La3Al5 (Cmcm) by DFT (r2SCAN) → electrons per atom (filled shells, La 5d) 2.2, band centre from the Fermi level (filled shells, La 5d) -1.50 eV, electrons per atom (filled shells, La 4f) 0.1, band centre from the Fermi level (filled shells, La 4f) -1.06 eV, electrons per atom (filled shells, Al 3p) 2.1, band centre from the Fermi level (filled shells, Al 3p) -2.02 eV
Ca2LaAlO (P4/mmm) by DFT (r2SCAN) → electrons per atom (filled shells, O 2p) 5.1, band centre from the Fermi level (filled shells, O 2p) -5.43 eV
ordered Ta0.2Nb0.8Ir (P4/mmm) by DFT (r2SCAN) → electrons per atom (filled shells, Ta 5d) 3.9, band centre from the Fermi level (filled shells, Ta 5d) -3.05 eV, electrons per atom (filled shells, Nb 4d) 4.2, band centre from the Fermi level (filled shells, Nb 4d) -2.71 eV, electrons per atom (filled shells, Ir 5d) 7.9, band centre from the Fermi level (filled shells, Ir 5d) -3.26 eV
YCo2Ga2B (P4/mmm) by DFT (r2SCAN) → electrons per atom (filled shells, Y 4d) 2.2, band centre from the Fermi level (filled shells, Y 4d) -2.84 eV, electrons per atom (filled shells, Co 3d) 7.9, band centre from the Fermi level (filled shells, Co 3d) -2.16 eV, electrons per atom (filled shells, Ga 4s) 1.1, band centre from the Fermi level (filled shells, Ga 4s) -7.08 eV
C8H8CdN6S2 (P21/c) by r²SCAN+rVV10 → electrons per atom (filled shells, H 1s) 0.6, band centre from the valence band top (filled shells, H 1s) -6.99 eV, electrons per atom (filled shells, S 3p) 4.4, band centre from the valence band top (filled shells, S 3p) -1.93 eV
LiCe(CN2)2 (P21/m) by DFT (r2SCAN) → electrons per atom (filled shells, Ce 5d) 1.3, band centre from the valence band top (filled shells, Ce 5d) -5.63 eV, electrons per atom (filled shells, Ce 4f) 1.2, band centre from the valence band top (filled shells, Ce 4f) -0.29 eV, electrons per atom (filled shells, C 2p) 1.9, band centre from the valence band top (filled shells, C 2p) -6.59 eV
CaLa4Au5 (P4/mmm) by DFT (r2SCAN) → electrons per atom (filled shells, La 5d) 2.3, band centre from the Fermi level (filled shells, La 5d) -2.43 eV, electrons per atom (filled shells, La 4f) 0.2, band centre from the Fermi level (filled shells, La 4f) -2.13 eV, electrons per atom (filled shells, Au 5d) 9.6, band centre from the Fermi level (filled shells, Au 5d) -4.82 eV
Tb3Si2O6Cl5 (C2/m) by DFT (r2SCAN) → electrons per atom (filled shells, Cl 3p) 5.5, band centre from the valence band top (filled shells, Cl 3p) -1.15 eV
filled skutterudite CeOs4As12 by DFT (r2SCAN) → electrons per atom (filled shells, Ce 5d) 2.1, electrons per atom (filled shells, Ce 4f) 1.3, band centre from the Fermi level (filled shells, Ce 4f) -0.72 eV, electrons per atom (filled shells, Os 5d) 7.1, band centre from the Fermi level (filled shells, Os 5d) -2.43 eV, electrons per atom (filled shells, As 4s) 1.6
CuZn13 (C2/m) by DFT (r2SCAN) → electrons per atom (filled shells, Cu 3d) 9.8, band centre from the Fermi level (filled shells, Cu 3d) -4.18 eV, electrons per atom (filled shells, Zn 3d) 10, band centre from the Fermi level (filled shells, Zn 3d) -8.17 eV
LiBC2O4F2·2H2O (P21/c) by r²SCAN+rVV10 → electrons per atom (filled shells, H 1s) 0.3, band centre from the valence band top (filled shells, H 1s) -6.59 eV, electrons per atom (filled shells, B 2p) 0.9, band centre from the valence band top (filled shells, B 2p) -6.85 eV, electrons per atom (filled shells, C 2p) 1.9, band centre from the valence band top (filled shells, C 2p) -6.46 eV
K3Ac(BO3)2 (P-3m1) by DFT (r2SCAN) → electrons per atom (filled shells, K 3p) 5.9, band centre from the valence band top (filled shells, K 3p) -12.77 eV, electrons per atom (filled shells, Ac 6d) 1.1, band centre from the valence band top (filled shells, Ac 6d) -3.00 eV, electrons per atom (filled shells, Ac 5f) 0.5, band centre from the valence band top (filled shells, Ac 5f) -2.24 eV
SrCaPdAg (Amm2) by DFT (r2SCAN) → electrons per atom (filled shells, Pd 4d) 9.7, band centre from the Fermi level (filled shells, Pd 4d) -2.56 eV, electrons per atom (filled shells, Ag 4d) 9.9, band centre from the Fermi level (filled shells, Ag 4d) -5.20 eV
UAs2S6 (P42/m) by r²SCAN+rVV10 → electrons per atom (filled shells, U 6d) 2.8, electrons per atom (filled shells, U 5f) 2.8, band centre from the valence band top (filled shells, U 5f) -1.29 eV, electrons per atom (filled shells, As 4s) 1.7, band centre from the valence band top (filled shells, As 4s) -10.42 eV, electrons per atom (filled shells, As 4p) 2.7
Hf2Zr2N3 (C2/m) by DFT (r2SCAN) → electrons per atom (filled shells, Hf 5d) 2.6, band centre from the Fermi level (filled shells, Hf 5d) -3.25 eV, electrons per atom (filled shells, Zr 4d) 2.6, band centre from the Fermi level (filled shells, Zr 4d) -3.52 eV, electrons per atom (filled shells, N 2p) 4.1, band centre from the Fermi level (filled shells, N 2p) -5.50 eV
TlPbTiBr6 (P1) by r²SCAN+U+rVV10 → electrons per atom (filled shells, Tl 6s) 2.0, band centre from the valence band top (filled shells, Tl 6s) -4.01 eV, electrons per atom (filled shells, Tl 6p) 0.8, electrons per atom (filled shells, Pb 6s) 2.0, band centre from the valence band top (filled shells, Pb 6s) -7.39 eV, electrons per atom (filled shells, Pb 6p) 1.4
KCa2BiCl8 (P2/m) by r²SCAN+rVV10 → electrons per atom (filled shells, K 3p) 6.0, band centre from the valence band top (filled shells, K 3p) -10.82 eV, electrons per atom (filled shells, Bi 6s) 2.0, band centre from the valence band top (filled shells, Bi 6s) -8.73 eV, electrons per atom (filled shells, Bi 6p) 1.8, electrons per atom (filled shells, Cl 3p) 5.7
Ag5PSe4Cl2 (Amm2) by DFT (r2SCAN) → electrons per atom (filled shells, Ag 4d) 9.9, band centre from the valence band top (filled shells, Ag 4d) -3.00 eV, electrons per atom (filled shells, P 3p) 3.0, electrons per atom (filled shells, Se 4p) 4.6, band centre from the valence band top (filled shells, Se 4p) -2.90 eV, electrons per atom (filled shells, Cl 3p) 5.6
V4NiGeC2 (P-6m2) by DFT (r2SCAN) → electrons per atom (filled shells, Ge 4p) 2.8, band centre from the Fermi level (filled shells, Ge 4p) -4.26 eV, electrons per atom (filled shells, C 2p) 3.3, band centre from the Fermi level (filled shells, C 2p) -4.75 eV
KAg3VSe4 (P-43m) by r²SCAN+rVV10 → electrons per atom (filled shells, K 3p) 6.0, band centre from the Fermi level (filled shells, K 3p) -14.65 eV, electrons per atom (filled shells, Ag 4d) 9.8, band centre from the Fermi level (filled shells, Ag 4d) -4.25 eV, electrons per atom (filled shells, V 3d) 3.8, band centre from the Fermi level (filled shells, V 3d) -2.67 eV
Rh2Ir3 (I4/mmm) by DFT (r2SCAN) → electrons per atom (filled shells, Rh 4d) 8.1, band centre from the Fermi level (filled shells, Rh 4d) -3.36 eV, electrons per atom (filled shells, Ir 5d) 7.8, band centre from the Fermi level (filled shells, Ir 5d) -3.85 eV
RbInGa2Cl8 (P-3) by r²SCAN+rVV10 → electrons per atom (filled shells, Rb 4p) 6.0, band centre from the valence band top (filled shells, Rb 4p) -9.70 eV, electrons per atom (filled shells, In 5s) 2.0, band centre from the valence band top (filled shells, In 5s) -1.57 eV, electrons per atom (filled shells, In 5p) 0.7, electrons per atom (filled shells, Ga 4s) 0.9
ZnWO3F2 (Cmcm) by DFT (r2SCAN) → electrons per atom (filled shells, F 2p) 5.7, band centre from the valence band top (filled shells, F 2p) -2.78 eV
Pt3Bi5Te (P2/m) by r²SCAN+rVV10 → electrons per atom (filled shells, Pt 5d) 9.0, band centre from the Fermi level (filled shells, Pt 5d) -3.77 eV, electrons per atom (filled shells, Bi 6s) 1.8, band centre from the Fermi level (filled shells, Bi 6s) -11.19 eV, electrons per atom (filled shells, Bi 6p) 3.1, band centre from the Fermi level (filled shells, Bi 6p) -3.29 eV